{"formula": "Cu₂HgSnSe₂Te₂", "sg": "Fmm2", "case": "+1% uniaxial strain along [010]", "xc": "r²SCAN", "remark": "without LO-TO splitting", "highest zone-center phonon frequency [cm⁻¹]": 206}
{"formula": "AgCuHgGeSe₄", "sg": "I4̄", "case": "+1% biaxial strain in the (100) plane", "xc": "PET-MAD-S 1.6+D3(BJ) (machine-learned potential)", "remark": "without LO-TO splitting", "highest zone-center phonon frequency [cm⁻¹]": 254}